{"compound": "second intermediate in the aqueous cleavage of the Si-Si bond of Si(OSiH3)(SiH3)(OH)-SiH3 (a cluster model of silicon with oxygen) by HF2⁻", "system": "3 further explicit waters, etchant at 1 mol/L, associative path; at this point: with the bond broken and a new group on the center", "method": "B3LYP-D4/C-PCM", "Si-Si distance (bond to the leaving group) [Å]": 4.161, "Si-F distance (new bond) [Å]": 1.630, "angle between the new bond and the bond to the leaving group [degrees]": 180}
{"compound": "second transition state in the aqueous cleavage of the Si-Si bond of SiH2(OH)-Si(GeH3)3 (a cluster model of SiGe) by HF", "system": "3 further explicit waters, etchant at 1 mol/L, associative path; at this point: Si-Si breaks", "method": "B3LYP-D4/C-PCM", "Si-Si distance (bond to the leaving group) [Å]": 3.321, "magnitude of the imaginary frequency [cm-1]": 49}
{"compound": "second intermediate in the aqueous cleavage of the Si-Si bond of SiH(OH)-SiH2 in the ring SiH(OH)(SiH2)4 (a cluster model of amorphous silicon) by F⁻", "system": "3 further explicit waters, etchant at 1 mol/L, associative path; at this point: with the bond broken and a new group on the center", "method": "B3LYP-D4/C-PCM", "Si-Si distance (bond to the leaving group) [Å]": 5.149, "Si-F distance (new bond) [Å]": 1.640, "angle between the new bond and the bond to the leaving group [degrees]": 137}
{"compound": "the third transition state in the aqueous cleavage of the Si-Si bond of SiH-Si across the dimer of a nine-atom cage cut from Si(100) and capped with H (a cluster model of silicon) by HF2⁻", "system": "3 further explicit waters, etchant at 1 mol/L, associative path; at this point: H transfer", "method": "B3LYP-D4/C-PCM", "Si-Si distance (bond to the leaving group) [Å]": 4.270, "magnitude of the imaginary frequency [cm-1]": 414}
{"compound": "second intermediate in the aqueous cleavage of the Si-Si bond of SiH2-SiH2 in the ring SiH2(SiH2)4 (a cluster model of amorphous silicon) by F⁻", "system": "3 further explicit waters, etchant at 1 mol/L, associative path; at this point: with the bond broken and a new group on the center", "method": "B3LYP-D4/C-PCM", "Si-Si distance (bond to the leaving group) [Å]": 4.685, "Si-F distance (new bond) [Å]": 1.672, "angle between the new bond and the bond to the leaving group [degrees]": 138}
{"compound": "third transition state in the aqueous cleavage of the Si-Si bond of Si(SiH3)F2-SiH3 (a cluster model of silicon) by H2F3⁻", "system": "3 further explicit waters, etchant at 1 mol/L, associative path; at this point: Si-F forms and 3 H transfers", "method": "B3LYP-D4/C-PCM", "Si-Si distance (bond to the leaving group) [Å]": 4.776, "magnitude of the imaginary frequency [cm-1]": 761, "Si-F distance (forming bond) [Å]": 2.623, "angle between the forming bond and the bond to the leaving group [degrees]": 118}
{"compound": "first intermediate in the aqueous oxidation of the Si-Si bond of Si(OH)3-SiH3 (a cluster model of silicon) by H2O2 with HCl", "system": "3 further explicit waters, etchant at 1 mol/L, its parts already together, multistep oxidation; at this point: adduct", "method": "B3LYP-D4/C-PCM", "Si-Si distance (bond to the leaving group) [Å]": 2.348}
{"compound": "third transition state in the aqueous cleavage of the Si-Si bond of Si(SiH3)2(OH)-SiH3 (a cluster model of silicon) by water (helped by ethylenediamine)", "system": "3 further explicit waters, etchant at 1 mol/L, associative path; at this point: H transfer", "method": "B3LYP-D4/C-PCM", "Si-Si distance (bond to the leaving group) [Å]": 3.965, "magnitude of the imaginary frequency [cm-1]": 1122}
{"compound": "transition state of the gas-phase oxidative addition Cu(hfac) + Si2H6 → Cu(SiH3)2(hfac)", "system": "singlet path, step 2 of 2; hfac: hexafluoroacetylacetonate", "method": "ωB97X-D3(BJ)", "Si-Si distance (bond that the reaction breaks) [Å]": 2.45, "Si-Si Mayer bond order (bond that the reaction breaks)": 0.66, "Cu-Si distance (bond that the reaction forms) [Å]": 2.33, "Cu-Si Mayer bond order (bond that the reaction forms)": 0.51}
{"compound": "the second intermediate in the aqueous cleavage of the Si-Si bond of SiH(OSiH3)2-SiH3 (a cluster model of silicon's native oxide) by OH⁻", "system": "3 further explicit waters, etchant at 1 mol/L, associative path; at this point: with the bond broken and a new group on the center", "method": "B3LYP-D4/C-PCM", "Si-Si distance (bond to the leaving group) [Å]": 4.466}
{"compound": "the second intermediate in the aqueous cleavage of the Si-Si bond of SiH2(OH)-Si(OH)3 (a cluster model of silicon) by OH⁻", "system": "3 further explicit waters, etchant at 1 mol/L, associative path; at this point: with the bond broken and a new group on the center", "method": "B3LYP-D4/C-PCM", "Si-Si distance (bond to the leaving group) [Å]": 4.061}
{"compound": "transition state in the aqueous oxidation of the Si-Si bond of Si(SiH3)2(OH)-SiH3 (a cluster model of silicon) by H2O2 with H3O⁺", "system": "3 further explicit waters, etchant at 1 mol/L, its parts already together, one-step oxidation; at this point: 2 Si-O bonds form, Si-Si breaks, O-O breaks and 3 H transfers", "method": "B3LYP-D4/C-PCM", "Si-Si distance (bond to the leaving group) [Å]": 2.448, "magnitude of the imaginary frequency [cm-1]": 612, "Si-O distance (forming bond) [Å]": 2.311, "angle between the forming bond and the bond to the leaving group [degrees]": 62}
{"compound": "second transition state in the aqueous oxidation of the Si-Si bond of Si(SiH3)F2-SiH3 (a cluster model of silicon) by H2SO5", "system": "3 further explicit waters, etchant at 1 mol/L, its parts already together, multistep oxidation; at this point: Si-O forms, Si-Si breaks, O-O breaks and H transfer", "method": "B3LYP-D4/C-PCM", "Si-Si distance (bond to the leaving group) [Å]": 2.414, "magnitude of the imaginary frequency [cm-1]": 392}
{"compound": "intermediate in the aqueous oxidation of the Si-Si bond of Si(SiH3)(NH2)(OH)-SiH3 (a cluster model of silicon with nitrogen) by H2O2", "system": "3 further explicit waters, etchant at 1 mol/L, multistep oxidation; at this point: adduct", "method": "B3LYP-D4/C-PCM", "Si-Si distance (bond to the leaving group) [Å]": 2.362}
{"compound": "first intermediate in the aqueous cleavage of the Si-Si bond of SiH2(OH)-SiH2OH (a cluster model of silicon) by HF", "system": "3 further explicit waters, etchant at 1 mol/L, associative path; at this point: adduct", "method": "B3LYP-D4/C-PCM", "Si-Si distance (bond to the leaving group) [Å]": 2.338, "Si-F distance (new bond) [Å]": 1.858, "angle between the new bond and the bond to the leaving group [degrees]": 93}
{"compound": "first intermediate in the aqueous cleavage of the Si-Si bond of Si(NH2)3-SiH3 (a cluster model of silicon-rich nitride) by HF", "system": "3 further explicit waters, etchant at 1 mol/L, associative path; at this point: adduct", "method": "B3LYP-D4/C-PCM", "Si-Si distance (bond to the leaving group) [Å]": 2.360, "Si-O distance (new bond) [Å]": 1.864, "angle between the new bond and the bond to the leaving group [degrees]": 90}
{"compound": "second intermediate in the aqueous oxidation of the Si-Si bond of SiF3-SiH3 (a cluster model of silicon) by HO2⁻", "system": "3 further explicit waters, etchant at 1 mol/L, multistep oxidation; at this point: adduct", "method": "B3LYP-D4/C-PCM", "Si-Si distance (bond to the leaving group) [Å]": 2.346, "Si-O distance (new bond) [Å]": 1.674, "angle between the new bond and the bond to the leaving group [degrees]": 122}
{"compound": "intermediate in the aqueous oxidation of the Si-Si bond of SiH-Si under the dimer of a nine-atom cage cut from Si(100) and capped with H (a cluster model of silicon) by HO2⁻", "system": "3 further explicit waters, etchant at 1 mol/L, multistep oxidation; at this point: with the bond whole", "method": "B3LYP-D4/C-PCM", "Si-Si distance (bond to the leaving group) [Å]": 2.371}
{"compound": "the gas-phase oxidative addition Ru(C6H6) + Si2H6 → Ru(C6H6)(SiH3)2", "method": "ωB97X-D3(BJ)", "Si-Si distance (reacting bond in the second reactant) [Å]": 2.33, "Si-Si Mayer bond order (reacting bond in the second reactant)": 0.95, "Hirshfeld charge on the Si at the reaction site in the second reactant [e]": 0.2}
{"compound": "aqueous SiH-Si at a corner of a ten-atom cage cut from silicon and capped with H, as on a (111) face", "system": "dash indicates the target bond, before onset of attack", "method": "B3LYP-D4/C-PCM", "Si-Si distance (bond to the leaving group) [Å]": 2.347}
{"compound": "first transition state in the aqueous oxidation of the Si-Si bond of SiH(OH)-SiH2 in the ring SiH(OH)(SiH2)3 (a cluster model of amorphous silicon) by HO2⁻", "system": "3 further explicit waters, etchant at 1 mol/L, multistep oxidation; at this point: Si-O forms", "method": "B3LYP-D4/C-PCM", "Si-Si distance (bond to the leaving group) [Å]": 2.358, "magnitude of the imaginary frequency [cm-1]": 101, "Si-O distance (forming bond) [Å]": 2.309, "angle between the forming bond and the bond to the leaving group [degrees]": 79}
{"compound": "intermediate in the aqueous oxidation of the Si-Si bond of SiH2-Si on an edge of a ten-atom cage cut from silicon and capped with H, as on a (100) face (a cluster model of silicon) by HO2⁻", "system": "3 further explicit waters, etchant at 1 mol/L, multistep oxidation; at this point: adduct", "method": "B3LYP-D4/C-PCM", "Si-Si distance (bond to the leaving group) [Å]": 2.366, "Si-O distance (new bond) [Å]": 1.859, "angle between the new bond and the bond to the leaving group [degrees]": 86}
{"compound": "first transition state in the aqueous oxidation of the Si-Si bond of Si(OSiH3)(SiH3)(OH)-SiH3 (a cluster model of silicon with oxygen) by HO2⁻", "system": "3 further explicit waters, etchant at 1 mol/L, multistep oxidation; at this point: Si-O forms", "method": "B3LYP-D4/C-PCM", "Si-Si distance (bond to the leaving group) [Å]": 2.345, "magnitude of the imaginary frequency [cm-1]": 47, "Si-O distance (forming bond) [Å]": 2.334, "angle between the forming bond and the bond to the leaving group [degrees]": 80}
{"compound": "the second transition state in the aqueous oxidation of the Si-Si bond of Si(SiH3)(SnH3)(OH)-SiH3 (a cluster model of SiGeSn) by HO2⁻", "system": "3 further explicit waters, etchant at 1 mol/L, multistep oxidation; at this point: Si-O forms, Si-Si breaks, O-O breaks and 3 H transfers", "method": "B3LYP-D4/C-PCM", "Si-Si distance (bond to the leaving group) [Å]": 2.434, "magnitude of the imaginary frequency [cm-1]": 499, "Si-O distance (forming bond) [Å]": 2.609, "angle between the forming bond and the bond to the leaving group [degrees]": 41}
{"compound": "the first transition state in the aqueous cleavage of the Si-Si bond of SiH2(OH)-SiF3 (a cluster model of silicon) by HF2⁻", "system": "3 further explicit waters, etchant at 1 mol/L, associative path; at this point: Si-F forms", "method": "B3LYP-D4/C-PCM", "Si-Si distance (bond to the leaving group) [Å]": 2.365, "magnitude of the imaginary frequency [cm-1]": 54, "Si-F distance (forming bond) [Å]": 2.470, "angle between the forming bond and the bond to the leaving group [degrees]": 176}
{"compound": "intermediate in the aqueous oxidation of the Si-Si bond of Si(OH)3-SiH3 (a cluster model of silicon) by peracetic acid", "system": "3 further explicit waters, etchant at 1 mol/L, multistep oxidation; at this point: adduct", "method": "B3LYP-D4/C-PCM", "Si-Si distance (bond to the leaving group) [Å]": 2.376}
{"compound": "gaseous Si(SiMe3)F3⁺", "system": "doublet, cation of: trifluoro(trimethylsilyl)silane", "method": "ωB97X-D3(BJ)", "Si-Si distance [Å]": 2.607, "Si-F distance (center to ligand) [Å]": 1.558, "F-Si-F angle (at the central atom) [degrees]": 114, "F-Si-Si angle (at the central atom) [degrees]": 105}
{"compound": "first intermediate in the aqueous cleavage of the Si-Si bond of Si(SiH3)2F-SiH3 (a cluster model of silicon) by F⁻", "system": "3 further explicit waters, etchant at 1 mol/L, associative path; at this point: adduct", "method": "B3LYP-D4/C-PCM", "Si-Si distance (bond to the leaving group) [Å]": 2.348}
{"compound": "gas-phase silyl group transfer between SiH(CH3)3 and SiH4 producing CH3SiH(CH3)SiH3 and CH4", "method": "ωB97X-D3(BJ)", "Si-Si distance (new bond in the first product) [Å]": 2.33, "Si-Si Mayer bond order (new bond in the first product)": 0.94, "Hirshfeld charge on the Si at the reaction site in the first product [e]": 0.26, "H-C distance (new bond in the second product) [Å]": 1.10, "H-C Mayer bond order (new bond in the second product)": 1.00}
{"compound": "intermediate in the aqueous oxidation of the Si-Si bond of SiH2(OH)-SiH(SiH3)2 (a cluster model of silicon) by HO2⁻", "system": "3 further explicit waters, etchant at 1 mol/L, multistep oxidation; at this point: adduct", "method": "B3LYP-D4/C-PCM", "Si-Si distance (bond to the leaving group) [Å]": 2.379}
{"compound": "second intermediate in the aqueous cleavage of the Si-Si bond of Si(GeH3)2(OH)-SiH3 (a cluster model of SiGe) by HF2⁻", "system": "3 further explicit waters, etchant at 1 mol/L, associative path; at this point: with the bond broken and a new group on the center", "method": "B3LYP-D4/C-PCM", "Si-Si distance (bond to the leaving group) [Å]": 4.127, "Si-F distance (new bond) [Å]": 1.649, "angle between the new bond and the bond to the leaving group [degrees]": 177}
{"compound": "first intermediate in the aqueous cleavage of the Si-Si bond of Si(SiH3)2(OH)-SiH3 (a cluster model of silicon) by two HF", "system": "3 further explicit waters, etchant at 1 mol/L, its parts already together, associative path; at this point: adduct", "method": "B3LYP-D4/C-PCM", "Si-Si distance (bond to the leaving group) [Å]": 2.457, "Si-F distance (new bond) [Å]": 1.918, "angle between the new bond and the bond to the leaving group [degrees]": 177}